Calculations on an ordered monolayer of the thiol C11H25NS (R-SH → RS* + H*, R = 11-aminoundecyl, H* on a surface anion) on bare rutile TiO2(110) (2.61 molecules per nm², 1 per cell) with rev-vdW-DF2 (remark: this kind of calculation missed its lab check; sensitive to the slab's thickness) yield a monolayer thickness (from the uncoated surface's top atom to the molecules', not counting H) of 7.7 Å.

Calculations on an ordered monolayer of the amine C8H19N (R-NH2 → RNH2*, R = octyl) on bare Pt(111) (3.75 molecules per nm², 1 per cell) with rev-vdW-DF2 (remark: this kind of calculation missed its lab check) yield a monolayer thickness (from the uncoated surface's top atom to the molecules', not counting H) of 8.7 Å.